Crystal  Space group  Method  Remark  E_form [eV/atom]
cobalt digermanide  P-3m1  PBE  -  0.04
CdNi7O8  Amm2  PBE+U  -  -1.08
AsCu8Sb3  P4mm  SevenNet-l3i5 (machine-learned potential)  -  0.02
AgCu  P3m1  MACE-MPA-0 (machine-learned potential)  -  0.10
Al3GaO8Zn2  Cm  PBE  -  -2.27
K4NiO5Sb  Cm  PBE+U  -  -1.53
CdGe2In2  I41/amd  PBE  -  0.21
Ge2Nb3Si2Zr  Pmm2  PBEsol  -  -0.41
ZrSi5N8  Pm  PBE  -  -1.03
PtSn4  Ccce  rVV10  doubtful: it includes the strain energy of another functional's geometry  -0.21
CoCu2Ni  P4mm  PET-OMat-S (machine-learned potential)  -  0.04
HfO6SnSr2  P4/mmm  PBEsol  -  -2.84
NbO8Ti3  P63mc  PBEsol  -  -2.95
MnNi2Pt  Pmmm  PBEsol  not the ground state  -0.08
Al2GaInO6  P-6m2  PBE  doubtful: it includes the strain energy of another functional's geometry  -1.99
O5Pb2WZn  P3m1  rev-vdW-DF2  -  -1.15
Mg2SSe  Ima2  PBE  -  -1.33
MoSi8Ti3  C222  optB86b-vdW  -  -0.54
Zn7SeSTe5  Cm  SCAN  doubtful: it includes the strain energy of another functional's geometry  -0.56
Ta2NbW2C5  C2/m  optB88-vdW  doubtful: it includes the strain energy of another functional's geometry  -0.38
Hf2Rh3Zn3  P4mm  PBE  -  -0.54
ClCuLaP  R3m  revPBE  -  -0.93
C2ErGd2Rh13  P6/mmm  PBE+U  -  -0.27
InO3Ti  R3c  LDA  -  -2.48